First-principles data

borophosphosilicate glass with three B and two P to 14 Si (modelled as Si28B6P4O75), reaction Si-O + HF → Si-F + H-O of one molecule with one Si-O bond, at one 1.61 Å bond picked for a low product, with the attacked Si bonded to 4 O, and the leaving O to 1 B and 1 Si at an angle of 130° to the bond by r²SCAN+rVV10 (remark: this method missed its lab check on reaction energies; the glass is a bond-switching model) -> free energy change of the reaction at 25 °C with every gaseous species at 1 bar -0.25 eV, free energy change of the reaction at 400 °C with every gaseous species at 1 bar 0.30 eV, free energy change of the reaction at 900 °C with every gaseous species at 1 bar 1.00 eV
non-crystalline LaAlO3, reaction La-O + NH3 → La-NH2 + H-O of one molecule with one La-O bond, local geometry of one bond selected for a low transition state: length 2.28 Å, La–O–La angles involving it 103° and 114°, 6 O nearest neighbours at the attacked La, 3 La at the leaving O by r²SCAN+rVV10 (remark: this method missed its lab check on reaction energies; a learned potential made the glass; other bonds change too; the search is unsure in glasses with a metal; the attacked bond doesn't fully break) -> free energy change of the reaction at 25 °C with every gaseous species at 1 bar 0.08 eV, free energy change of the reaction at 400 °C with every gaseous species at 1 bar 0.72 eV, free energy change of the reaction at 900 °C with every gaseous species at 1 bar 1.52 eV
amorphous hydrogenated silicon carbonitride (a-SiCN:H) containing 39 at.% hydrogen (Si36N22C28H54 model), reaction Si-CH3 + H2O → Si-OH + CH4 of one molecule with one Si-CH3 bond, attack at the Si of one SiN2C2 unit, 1.87 Å bond taken as typical, leaving C attached to 3 H and 1 Si at 110°, 111° and 113° to this bond by r²SCAN+rVV10 (remark: this method missed its lab check on reaction energies; the glass is a bond-switching model) -> G(products) − G(reactants) at 25 °C with the by-product in the gas phase and each gas at 1 bar -1.13 eV, G(products) − G(reactants) at 400 °C with the by-product in the gas phase and each gas at 1 bar -1.06 eV, G(products) − G(reactants) at 900 °C with the by-product in the gas phase and each gas at 1 bar -0.95 eV
amorphous hydrogenated silicon carbonitride (a-SiCN:H) containing 21 at.% hydrogen (Si46N32C26H28 model), reaction Si-C + H2O → Si-OH + H-C of one molecule with one Si-C bond, one bond chosen for product stability, 1.91 Å long, coordination 2 N + 2 C at the attacked Si and 1 H + 3 Si at the leaving C, angles to the bond at that C 84°, 114°, 122° by r²SCAN+rVV10 (remark: this method missed its lab check on reaction energies; the glass is a bond-switching model; this glass's gap and easiest reactions may be those of defects) -> free energy change of the reaction at 25 °C with every gaseous species at 1 bar -1.24 eV, free energy change of the reaction at 400 °C with every gaseous species at 1 bar -0.58 eV, free energy change of the reaction at 900 °C with every gaseous species at 1 bar 0.27 eV